DFT results

When Al2CO (I-42d) is calculated with mBJ, the theoretical energy band gap is 2.95 eV.
We ran DFT (PBEsol) on KNaNb$_2$O$_6$ (Pm, #6) (-1.5% biaxial strain in the (001) plane) and found that its average volume per atom is 12.5 Å³ per atom.
When Mg$_3$ZnSeTe$_3$ (Cm, #8) (+0.75% biaxial strain in the (100) plane) is calculated with PET-OMAD-S (machine-learned potential), the E$_{strained}$ − E$_{unstrained}$ is 0.751 meV atom⁻¹ and the mean in-plane stress σ$_∥$ (positive = tensile) is 0.520 GPa.
When Ta$_4$Co$_7$Rh (P$\bar{1}$, #2) is calculated with DFT (PBEsol), the ΔE$_f$ is -0.25 eV/atom.